Simulation summary

formula; symmetry; system; theory; remark; highest phonon wavenumber at q = 0 (without LO–TO splitting) [cm⁻¹]
TaWRh3Cu; No. 160; -; MACE-MPA-0 (machine-learned potential); without LO-TO splitting; 338
Ta4Al3Ru; No. 229; -; PET-OMat-S (machine-learned potential); without LO-TO splitting; 300
ZrS2 (zirconium disulphide); -; freestanding sheet, on the lattice of SnS2; DFT (PBE); without LO-TO splitting; 330
InTe (indium(II) telluride); -; freestanding sheet; PW91; without LO-TO splitting; 196